{"compound": "RbScS2(11-20) surface", "space_group": "R-3m", "system": "thickness t = 5.7 Å", "method": "HISS", "calculated E_g^dir [eV]": 3.138}